With r2SCAN+rVV10, we obtain for an orthorhombic (Pca2_1) Hf0.5Zr0.5O2(001) ferroelectric capacitor with O-terminated IrO2(100) electrodes at zero bias (8 cation planes thick, ordered alloy, rutile IrO2 strained to fit the film, abrupt single-domain model, polarization counted from cubic fluorite, with 1/2 O removed for each outermost cation at its top interface, polarized away from the top interface, at the interface that the polarization points away from) (remark: not checked against measurements; the film reconstructed here) a 2D density of O(film)···Ir(electrode) close contacts of 5.0 per nm², a minimum O(film)–Ir(electrode) interatomic distance d_min of 1.97 Å, an average O(film)–Ir(electrode) contact distance of 2.02 Å, a 2D density of Zr(film)···O(electrode) close contacts of 6.3 per nm², a minimum Zr(film)–O(electrode) interatomic distance d_min of 2.05 Å and an average Zr(film)–O(electrode) contact distance of 2.31 Å.